Calculated properties

the gas-phase reaction HfCpCl3 → HfCl3 + Cp was studied in a collision-limit estimate on ωB97M-V//PBE0-D3(BJ) with Lindemann falloff (remark: not checked against measurements), where its log10 of an upper bound on the rate constant in s⁻¹ (300 °C, in 100 Pa of N2) equals -20.4.

Within a collision-limit estimate on CCSD(T)//PBE0-D3(BJ) with Lindemann falloff, the gas-phase reaction Co(CO)3(NO) → Co(CO)3 + NO (remark: not checked against measurements; a large T1 diagnostic; the program warned about an electronic state) is found to have a log10 of an upper bound on the rate constant in s⁻¹ (300 °C, in 100 Pa of N2) of -3.6.